Simulation summary

We ran HSEsol on a thin (311)-oriented layer of Li2O (lithium oxide) (roughly 14 Å in thickness, outermost Li sites occupied by Cu) and found that its electron affinity is 1.02 eV.
When the (10-10) surface of Cs2ScCoBr6 in P-3m1 (19.7 Å film) is calculated with LDA, the electron affinity is 2.67 eV.
When an In5NP2As2(010) slab in #8 (4.1 Å thick) is calculated with PBEsol, the electron affinity is 3.71 eV.
When a VSiO3(001) slab in #15 (9.9 Å thick) is calculated with HSE06 (remark: not the ground state), the electron affinity is 4.19 eV.
When a LaYCu2O4(11-20) slab in #164 (3.7 Å thick) is calculated with vdW-DF3-opt2, the electron affinity is 2.41 eV.
When an InAlPSb(11-20) slab in #156 (4.2 Å thick) is calculated with HSE06@PBE, the electron affinity is 3.41 eV.
We ran revTPSS on the (11-20) surface of Mg2SeTe in R3m (19.7 Å film) and found that its electron affinity is 3.39 eV.
We ran HSE12s on a sheet of UB2O6 in C2/c (2 layers) and found that its electron affinity is 4.16 eV.
We ran SOGGA on a MgLu2TiO6(010) slab in #14 (5.5 Å thick) and found that its electron affinity is 2.44 eV.
We ran PBEsol on the (110) surface of LaYS3 (lanthanum yttrium sulfide) in #11 (10.6 Å thick) and found that its electron affinity is 4.48 eV.
We ran r2SCAN on the (11-20) surface of KBS2 (potassium metathioborate) in #167 (7.8 Å thick) and found that its electron affinity is 1.31 eV.
When a BaTeS3(001) slab in #62 (5.5 Å thick) is calculated with r2SCAN, the electron affinity is 2.65 eV.
We ran LAK on a Ge2STe(100) slab in #11 (5.8 Å thick) (remark: doubtful: the cell's symmetry or starting geometry may have kept it from a lower structure) and found that its electron affinity is 3.12 eV.
When the (100) surface of AgTeI in C2/m (10.9 Å film) is calculated with PBEsol, the electron affinity is 4.85 eV.
We ran r2SCAN on a Li2HgSiSe4(100) slab in #121 (8.6 Å thick) and found that its electron affinity is 4.28 eV.
When the (100) surface of KLi2F3 in I4/mmm (7.5 Å film) is calculated with r²SCAN+D3(BJ), the electron affinity is 0.53 eV.
Experimentally, Al2O3 (phase not stated) has an electron affinity of 1.92 eV. When the (010) surface of Al2O3 (aluminum oxide) in #14 (18.0 Å thick) is calculated with r2SCAN, the electron affinity is 3.74 eV.
We ran rVV10 on a nanosheet of SnZnS2 in #8 (thickness 1 layer) (remark: doubtful) and found that its electron affinity is 4.39 eV.
Experimentally, V2O5 (Pmmn) has an electron affinity of 6.46 eV. When a sheet of V2O5 in P21/c (2 layers) is calculated with HSE06+D3(BJ), the electron affinity is 5.92 eV.
We ran HSEsol on the (11-20) surface of LuBiO2 in R-3m (6.8 Å film) (remark: doubtful: this k-mesh is coarse for a metal) and found that its electron affinity is 2.60 eV.
We ran r2SCAN on a thin (010)-oriented layer of SiS2 (silicon disulfide) (roughly 12 Å in thickness, outermost S sites occupied by Te) and found that its electron affinity is 3.90 eV.
We ran PBEsol on an O dopant on a S site (OS) in a sheet of BiSF (dopant: O, 8.33%) (remark: doubtful) and found that its electron affinity is 5.04 eV.
We ran rev-vdW-DF2 on a nanosheet of CdCl2-type cadmium bromide in #166 (2 ML) and found that its electron affinity is 4.45 eV.
When a SrMgZn2F8(010) slab in #65 (3.5 Å thick) is calculated with vdW-DF3-opt1, the electron affinity is 3.35 eV.